Computed values

According to MACE-MPA-0 (machine-learned potential), Hf3ZrN2Te2 (P3m1) has a lowest zone-center optical phonon frequency (negative if imaginary) of 61.04 1/cm.